Calculated properties

perovskite BaTiO3/BaZrO3 (001) superlattice, 3 and 1 cation planes in turn, stress-free, space group Pmc21, pseudocubic axes a ≤ b, single domain at 0 K and fixed strain / LDA (remark: the same calculation in r2SCAN+rVV10 missed its lab check; the cell is polar, so this may be a frozen ferroelectric's response) / lowest principal static permittivity: 29.1 / middle principal static permittivity: 41.5 / highest principal static permittivity: 97.2
RuCp2 adsorbed on TiN(111), with a full layer of F in the places of the next N, coverage 1.08 per nm², intact / r2SCAN+rVV10 (remark: an idealized termination) / shortest nonbonded distance from adsorbate H to surface Ti: 3.39 Å
gas-phase dissociative electron attachment e⁻ + YCl2(NMe2) → YCl(NMe2) + Cl⁻ / r2SCAN-D4//ωB97X-D3(BJ) (remark: not checked against measurements) / thermochemical threshold energy at 0 K: 1.83 eV
β-Si3N4(0001) surface with 6.0 NH2/nm² and 6.0 NH/nm², reaction N-H* + N-InMe2* → (N)2InMe* + CH4 (later ligand exchange; following N-H* + InMe3 → N-InMe2* + CH4; the grafted In is bonded to one N and two NH2 of the surface), 1.50 nm² cell / rev-vdW-DF2//r2SCAN+rVV10 (remark: not checked against measurements) / reaction energy (to the separated products): -0.30 eV / reaction energy (to the adsorbed products, before desorption): -0.43 eV / desorption energy of the gaseous product: 0.13 eV
GaN with dual cation substitution by Mg (8.33%) and Si (8.33%) in the layered-hexagonal (h-BN-type) phase, layers held planar, clamped to the wurtzite phase's (0001) plane at 0% biaxial strain, one quasi-random Ga40Mg4Si4N48 cell / HSE06 on r2SCAN+rVV10 geometries (remark: not checked against measurements) / energy relative to the wurtzite film: 547.2 meV per formula unit
F/Si(100)-(2×1) with F-Si-Si-F dimers, etch step (*Si)2(*SiF)SiF → the surface without it + SiF2(g) (SiF2 leaving, with its neighbour's F; doped with As; As in place of a subsurface Si, two bonds from the site), 1.18 nm² cell / HSE06-D3(BJ)//r2SCAN+rVV10 (remark: for the first to leave a perfect terrace; for very heavy doping, and the dopant's effect is uncertain by about 0.1 eV; its electronic state is in doubt; its k-points omit Γ, so the gap may be too wide) / theoretical gap of the thin slab with its surface states (after the step, with any gaseous product gone): 0.41 eV / highest occupied level of the slab (after the step, with any gaseous product gone, relative to vacuum): -5.92 eV / lowest unoccupied level of the slab (after the step, with any gaseous product gone, relative to vacuum): -5.51 eV
hydroxyl-covered α-Al2O3(0001) bearing 5.1 bridging and 5.1 terminal OH per nm², surface Al atom (bonded to 4 O, and to Br of the adsorbate; 1.6 Å below the adsorbate-free surface's top heavy atom) beside reacted HBr (split into Br (on Al) and H (on O)), coverage 0.73 per nm² / PBEsol ΔSCF on r2SCAN+rVV10 geometries (remark: its lab check passed, but had no case like this; its calibration, in a metal, may not carry over; other products may be lower) / core-level Al 2p3/2 binding energy (from the vacuum level of the adsorbate-free surface, calibrated to one measured line): 80.02 eV
non-crystalline Ta2O5 with 4.7 surface OH per nm², reaction O-Zr(NEtMe)3* + H2O → O-Zr(NEtMe)2(OH)* + HNEtMe (co-reactant's ligand exchange; following O-H* + Zr(NEtMe)4 → O-Zr(NEtMe)3* + HNEtMe; the grafted Zr is bonded to one O and one OH of the surface), 1.27 nm² cell / rev-vdW-DF2//r2SCAN+rVV10 (remark: r2SCAN+rVV10 missed its lab check on barriers; a barrierless path may exist; a higher saddle may lie on the way; a lower path may exist; one patch of a glass that a learned potential made; other bonds change too; the path ends above the lowest product, and the step's own rise may be far lower; the saddle covers only a later part of the step) / overall barrier (largest rise from any state to a later one, desorption included): 0.90 eV
amorphous 2:1:1 indium-gallium-zinc oxide, Zn atom (bonded to 5 O; to 4 O without the defect; 3.00 Å from the defect) at an O vacancy with one H 3.4 Å away (charge -1; as H on metal; the missing O was bonded to 3 In and 1 Zn; the metals nearest to the vacant site are Ga at 1.6 Å, In at 1.7 Å, In at 2.4 Å, Zn at 3.0 Å and In at 3.6 Å) / r2SCAN (remark: such values missed their lab check; a learned potential made the glass; metals trap two of the electrons, and in HSE06 such forms are almost never as stable as charge +1) / quadrupole coupling C_Q of ⁶⁷Zn: -10.0 MHz / field-gradient asymmetry η: 0.78
diffusion of the interstitial B along the Σ9 (221)[1-10] symmetric tilt grain boundary in CsCl-type RuAl / PBEsol (remark: not checked against measurements; some host atoms leave their sites in the lowest form) / migration barrier (along [1-10]): 2.06 eV / migration barrier (along [11-4]): 2.52 eV / migration barrier in the easiest direction minus the bulk's: 0.69 eV / migration barrier in the easiest direction minus the bulk's, plus the segregation energy: -1.07 eV
bare RuO2(110), ordered monolayer of the phosphonic acid C12H27O3P (R-PO(OH)2 → RPO3H* + H*, R = dodecyl, H* on a surface anion), 2.55 molecules per nm², 1 per cell / BEEF-vdW on rev-vdW-DF2 geometries (remark: not checked against measurements; r2SCAN+rVV10's magnetism here may be an artefact) / work function of the uncoated surface: 5.78 eV
an O vacancy near the interface of amorphous La2O3 on amorphous HfO2, 4.5 Å into the amorphous La2O3 from interface 2, at a site bonded to 4 La / HSE06 (remark: one site in one model; not converged with the cell's size; a lower structure may be missing; this method missed its lab check; includes rebonding) / vertical level above valence band of amorphous La2O3 (charge +2 to +1): 4.17 eV / relaxation energy after the vertical transition (charge +2 to +1): 0.99 eV / vertical level above valence band of amorphous La2O3 (charge +1 to +2): 2.27 eV / relaxation energy after the vertical transition (charge +1 to +2): 0.91 eV / mass-weighted displacement ΔQ between the charge states (+2/+1): 5.8 amu^½ Å
a-SnO2, one N2 molecule, at one cell's bottleneck, in a ring of 6 Sn and 6 O atoms, centred 1.32 Å from the nearest atom of the undisturbed glass, closest contact N to O 2.26 Å / r2SCAN+rVV10 (remark: a learned potential made the glass; bonds of the glass change; for the intact gas, which may also react with the glass; a lower path may be missing) / length of the hop over the barrier: 2.4 Å / largest net move of an atom of the glass in the hop over the barrier: 1.5 Å / barrier of that single hop from its shallower side (at coarser settings): 0.84 eV / barrier of that single hop from its deeper side (at coarser settings): 1.17 eV
monolayer AlGaTe3 in the α-In2Se3 structure with atomic sequence Te–Al–Te–Ga–Te from bottom to top, the polar form is the one with its fourfold metal below, in the reversed form with its fourfold metal above, on the polar form's lattice / r2SCAN (remark: not checked against measurements; the polar form is unstable) / electrostatic potential step (vacuum above minus below): 1.253 V
4H-SiC(000-1) slab whose top C atoms each carry one H, after adsorbing 24.4 O per nm², removal of one surface atom as Si(g), 0.98 nm² cell / rev-vdW-DF2//r2SCAN+rVV10 (remark: not checked against measurements; a rebuilt layer, which a real surface needn't reach; an upper bound; on the hexagonally stacked one of this polytype's two terraces) / removal energy (at the easiest site found, with any ligands taken from the surface): 11.44 eV
amorphous 4:2:3 indium-gallium-zinc oxide, O atom (neighbours Ga at 1.93 Å (which has 5 O), Zn at 1.94 Å (4 O), Ga at 2.03 Å (5 O), In at 2.29 Å (4 O); 3.26 Å from the defect) at an O vacancy holding one H (charge 0; as H on metal; the missing O was bonded to 3 In; nearest metals In at 2.1 Å, In at 2.2 Å, In at 2.3 Å, Ga at 3.0 Å and Zn at 3.4 Å) / r2SCAN (remark: a learned potential made the glass; it may ionize in a larger cell; this form is never the stable one in HSE06) / net s spin on the atom (in its PAW sphere): 0.014 electrons / net p spin on the atom (in its PAW sphere): 0.056 electrons
interstitial H near the interfaces of the ZrO2/SiO2 stack on Si(001), 0.3 Å into the amorphous SiO2 from interface 4, the lower (001) face of Si against SiO2, bonded to 1 O at charge +1, bonded to 1 Si at charge -1, Fermi level at the VBM of Si, against H2 molecules / HSE06 (remark: one site in one model; its depth differs with its charge; not checked against measurements) / formation energy (charge +1): 0.29 eV / formation energy (charge -1): 1.33 eV
Si32C16O48H32 supercell representing OSG (SiCOH) with one CH2 bridge per three oxygen bridges, reaction Si-C + CH3OH → Si-OCH3 + H-C of one molecule with one Si-C bond, at one 1.86 Å bond picked for a low transition state, with the attacked Si bonded to 3 O and 1 C, and the leaving C to 2 H and 2 Si at angles of 108°, 111° and 114° to the bond / r2SCAN on r2SCAN+rVV10 geometries (remark: not checked against measurements; the glass is a bond-switching model) / energy of the molecule beside the bond before it reacts (relative to the free gas and the empty glass): -0.15 eV
reaction Rh(acac)(CO)2* → Rh(CH3C(O)CHC(CH2)O)(CO)2* + H* on Rh(211) precovered with 5.6 CH3 per nm², 1.78 nm² cell, acac: acetylacetonate / optB88-vdW//rev-vdW-DF2 (remark: the same calculation in rev-vdW-DF2 missed its lab check on clean surfaces' barriers; it binds differently on the clean surface) / energy of the transition state less that on the clean surface, both relative to the gas: 1.69 eV
Mo3Al [Pm-3n, no. 223], Mg in solid solution, rich limits set by the pure elements or spontaneous vacancies, ignoring other compounds / optB86b-vdW on r2SCAN geometries (remark: the same calculation in r2SCAN missed its lab check; this route is in doubt) / equilibrium activation energy of diffusion by Mo vacancies, from its most stable site (Mo-rich): 6.76 eV / equilibrium activation energy of diffusion by Mo vacancies, from its most stable site (Al-rich): 5.53 eV
elementary step *Al(CH3)2 + *NiCl2 → *Al(CH3)2Cl + *NiCl on the Ni(111) surface / harmonic transition-state theory on r2SCAN+rVV10//rev-vdW-DF2 (remark: the same calculation in rev-vdW-DF2 missed its lab check on barriers; only an estimate, as no saddle converged) / log10 of the forward rate constant in s⁻¹ (200 °C, per site at unit coverages): 9.2 / log10 of the forward rate constant in s⁻¹ (300 °C, per site at unit coverages): 9.8 / log10 of the forward rate constant in s⁻¹ (400 °C, per site at unit coverages): 10.1
amorphous 2:3:1 indium-gallium-zinc oxide, In atom (with a share of the trapped electrons; neighbours O at 2.10, 2.13 and 2.16 Å; nearest metal Ga at 2.65 Å; 1.34 Å from the defect) at an O vacancy (charge 0; the missing O was bonded to 1 In and 2 Ga; nearest metals In at 1.3 Å, Ga at 1.8 Å, Ga at 2.4 Å, In at 3.3 Å and Zn at 3.5 Å) / r2SCAN (remark: not checked against measurements; a learned potential made the glass; with the core hole its sign may differ) / initial-state In 1s binding-energy shift (relative to its element's mean in the defect-free film): 0.39 eV / initial-state In 1s binding-energy shift (relative to the same atom without the defect): 0.38 eV
amorphous SiO2 with free OH at a surface density of 1.4 groups/nm², one impact of a neutral 25 eV Cl atom, incident along the normal, on a line that passes 0.34 Å from O 0.6 Å below the top and 1.46 Å from Si 1.2 Å below the top, slab at 0 K, depths below the host's highest atom, negative above it / r2SCAN molecular dynamics (remark: the slab is thin for this impact; one trajectory, not a mean; a learned potential made the glass) / depth of the projectile (at 0.8 fs): -2.66 Å / depth of the projectile (at 6.2 fs): -2.03 Å / depth of the projectile (at 11.5 fs): -1.40 Å / depth of the projectile (at 17.2 fs): -0.78 Å / depth of the projectile (at 22 fs): -0.34 Å / depth of the projectile (at 25 fs): -0.14 Å
near-surface N diffusion into the Si-terminated TaSi2(10-12) slab, the most weakly bound atom of an adsorbed layer of 4.9 N atoms/nm² (5 per cell), with the others left on the surface, from its most stable site on the surface to that up to 2.15 Å deep / r2SCAN+rVV10 on rescaled rev-vdW-DF2 geometries (remark: not checked against measurements) / overall barrier (without zero-point energy): 1.06 eV